{"compound": "step Ir(acac)3* → Ir(CH3C(O)CC(CH3)O)(acac)2* + H* on the (111) face of iridium precovered by 3.7 CO adsorbates per nm²", "system": "1.61 nm² cell, acac: acetylacetonate", "method": "RPBE//rev-vdW-DF2", "remark": "any barrier to entering the layer is left out", "energy of the activated complex relative to the reactant in the gas phase [eV]": 3.50}
{"compound": "the reaction MoH2(EtCp)2* → MoH2(cyclo[C(CHCH3)CHCHCHCH])(EtCp)* + H* on Mo(110) precovered with 9.1 O per nm²", "system": "1.75 nm² cell", "method": "rev-vdW-DF2", "remark": "this method missed its lab check on clean surfaces' barriers", "energy of the activated complex relative to the reactant in the gas phase [eV]": -3.17, "difference in gas-referenced transition-state energy between the covered and clean surfaces (covered − clean) [eV]": 1.29}
{"compound": "the reaction SiH3Cl* → SiH2Cl* + H* on Si-terminated C54-TiSi2(111) precovered with 15.4 F per nm²", "system": "1.36 nm² cell", "method": "optB88-vdW//rev-vdW-DF2", "remark": "the same calculation in rev-vdW-DF2 missed its lab check on clean surfaces' barriers; the layer has a lower arrangement that the search missed; the barrier may be too high, as the path starts above the reactants' lowest state; the surface itself rearranges; counts from the reactant's rearranged layer; the top may be too high, as its layer is in a higher form than the reactant's; may include a further rebuilding of the surface", "energy of the activated complex relative to the reactant in the gas phase [eV]": 1.86}
{"compound": "the reaction Ru(cymene)(chd)* → Ru(cyclo[CH2CHCHCHCHCH])(cymene)* + H* on Ru(10-15) precovered with 0.6 cymene per nm²", "system": "1.69 nm² cell, chd: 1,3-cyclohexadiene, cymene: p-cymene", "method": "r2SCAN+rVV10//rev-vdW-DF2", "remark": "the same calculation in rev-vdW-DF2 missed its lab check on clean surfaces' barriers; the barrier may be far too high, as the path may not begin at the reactant's lowest pose; the layer rearranges into a higher form than its reference, and a lower one may exist; the search may have missed a lower arrangement of the layer", "energy of the activated complex relative to the reactant in the gas phase [eV]": -5.26, "difference in gas-referenced transition-state energy between the covered and clean surfaces (covered − clean) [eV]": 1.09}
{"compound": "reaction Al(C2H5)3* → Al(C2H5)2* + C2H5* on Al-terminated γ-TiAl(110) precovered with 6.6 C2H5 per nm²", "system": "simulation cell of 1.37 nm² in the surface plane", "method": "r2SCAN+rVV10//rev-vdW-DF2", "remark": "the same calculation in rev-vdW-DF2 missed its lab check on clean surfaces' barriers; the barrier may be too high, as the path starts above the reactants' lowest state; the saddle has no imaginary mode on a rigid slab; the surface itself rearranges; the layer rearranges into a higher form than its reference, and a lower one may exist; may include a further rebuilding of the surface; the slab's lower magnetic state isn't used", "energy of the activated complex relative to the reactant in the gas phase [eV]": 2.18}
{"compound": "reaction Rh(CH2CHCHCH2)(Cp)* → Rh(cyclo[CCHCHCHCH])(CH2CHCHCH2)* + H* on Rh(111) precovered with 1.9 (Cp) per nm²", "system": "simulation cell of 1.57 nm² in the surface plane", "method": "rev-vdW-DF2", "remark": "this method missed its lab check on clean surfaces' barriers", "energy of the activated complex relative to the reactant in the gas phase [eV]": -1.14, "difference in gas-referenced transition-state energy between the covered and clean surfaces (covered − clean) [eV]": 1.16}
{"compound": "decomposition of Al(CH3)2Cl* to Al(CH3)2* + Cl* over aluminum-terminated Al3Ti(110) with preadsorbed bromine (8.6 atoms/nm²)", "system": "simulation cell of 1.4 nm² in the surface plane", "method": "RPBE//rev-vdW-DF2", "remark": "the layer has a lower arrangement that the search missed; the surface itself rearranges; counts from the reactant's rearranged layer; the top may be too high, as its layer is in a higher form than the reactant's; may include a further rebuilding of the surface", "energy of the activated complex relative to the reactant in the gas phase [eV]": 2.16}
{"compound": "the reaction SiH3N(CH3)2* → N(CH3)2* + SiH3* on Si-terminated MnP-type RhSi(011) (axes b < a < c) precovered with 20.2 Rh per nm²", "system": "1.58 nm² cell", "method": "optB88-vdW//rev-vdW-DF2", "remark": "the same calculation in rev-vdW-DF2 missed its lab check on clean surfaces' barriers; the path may rise further; only an estimate, as no saddle converged; a reactant or product has no intact minimum; further bonds break past the saddle", "energy of the activated complex relative to the reactant in the gas phase [eV]": -0.59}